Formula, System, Method, Remark, Isotope ratio of diffusion coefficients D_H/D_D at T = 100 °C, Isotope ratio of diffusion coefficients D_H/D_D at T = 200 °C, Isotope ratio of diffusion coefficients D_H/D_D at T = 300 °C, Isotope ratio of diffusion coefficients D_H/D_D at T = 400 °C
H_i in amorphous InGaZnO₄ generated with a cooling rate of 270 K/ps, 168-atom model no. 2, r2SCAN + transition-state theory, a learned potential made the glass; not checked against measurements, 2.7, 2.1, 1.8, 1.6